When the MnAl₅ (101̄0) surface [P6̄2m, #189] (thickness t = 12.1 Å) is calculated with LDA (remark: doubtful: it includes the strain energy of another functional's geometry), the surface energy is 1.5 J/m2.
We ran PBEsol on the V₃WAl₂C₂ (112̄0) surface [P3m1, #156] (thickness t = 7.3 Å) and found that its surface energy is 3.1 J/m2.
We ran HSEsol on the (110) surface of WCu4Al3 [P4/mmm] (7.8 Å film) (remark: doubtful: it includes the strain energy of another functional's geometry) and found that its surface energy is 1.4 J/m2.
When the SrCaMgAsSb (110) surface [Cmc2₁, #36] (thickness t = 8.7 Å) is calculated with r2SCAN, the surface energy is 0.9 J/m2.
We ran PET-OMat-S (machine-learned potential) on the CoPdNi₅ (112̄0) surface [R3m, #160] (thickness t = 6.3 Å) and found that its surface energy is 2.1 J/m2.
When the IrAlO₄ (100) surface [Cmmm, #65] (thickness t = 9.3 Å) is calculated with PBEsol, the surface energy is 2.5 J/m2.
We ran EAM (force field) on the Ta₅Fe (110) surface [P4/mmm, #123] (thickness t = 4.5 Å) and found that its surface energy is 2.0 J/m2.
When the BaScAu (100) surface [P4/nmm, #129] (thickness t = 7.2 Å) is calculated with PBEsol, the surface energy is 0.8 J/m2.
We ran BLYP on the NaHF₂ (001) surface [Pnnm, #58] (thickness t = 5.2 Å) (remark: doubtful: it includes the strain energy of another functional's geometry) and found that its surface energy is 0.3 J/m2.
When the BaSrCuGe (112̄0) surface [R3m, #160] (thickness t = 10.8 Å) is calculated with r²SCAN+rVV10, the surface energy is 0.7 J/m2.
When the TiNi₂CuAl₂ (010) surface [Amm2, #38] (thickness t = 4.2 Å) is calculated with EAM (force field), the surface energy is 1.3 J/m2.
We ran HSE06 on the trigonal BaSi₂ (112̄0) surface [P3̄m1, #164] (thickness t = 10.1 Å) (remark: doubtful: it includes the strain energy of another functional's geometry) and found that its surface energy is 0.5 J/m2.